Formula, Space group, Functional, Result
CuCo2Hf, P4/mmm, r2SCAN, interband ε2 at 3 eV 26; interband ε2 at 5 eV 7.2
Mn5TaTi4, P4/mmm, r2SCAN, interband ε2 at 3 eV 23; interband ε2 at 5 eV 13
Cd4CuNiLa2, Amm2, r2SCAN, interband ε2 at 0.5 eV 47; interband ε2 at 0.75 eV 36; interband ε2 at 1 eV 30; interband ε2 at 1.25 eV 25; interband ε2 at 1.5 eV 22; interband ε2 at 2 eV 30
LaSiAs3, Pbca, r2SCAN, interband ε2 at 3 eV 10; interband ε2 at 5 eV 12
GaZn6AuBa2, C2/m, r2SCAN, interband ε2 at 0.5 eV 62; interband ε2 at 0.75 eV 46; interband ε2 at 1 eV 40; interband ε2 at 1.25 eV 33; interband ε2 at 1.5 eV 32; interband ε2 at 2 eV 21
Au5Ca6Ge, Cmmm, r2SCAN, interband ε2 at 0.5 eV 36; interband ε2 at 0.75 eV 68; interband ε2 at 1 eV 47; interband ε2 at 1.25 eV 29; interband ε2 at 1.5 eV 12; interband ε2 at 2 eV 6.0
Ba2PdAu3Ge4, P-4m2, r2SCAN, interband ε2 at 0.5 eV 59; interband ε2 at 0.75 eV 29; interband ε2 at 1 eV 32; interband ε2 at 1.25 eV 23; interband ε2 at 1.5 eV 16; interband ε2 at 2 eV 13
CuPt2Ir, Cmmm, r2SCAN, interband ε2 at 0.5 eV 138; interband ε2 at 0.75 eV 80; interband ε2 at 1 eV 49; interband ε2 at 1.25 eV 35; interband ε2 at 1.5 eV 27; interband ε2 at 2 eV 21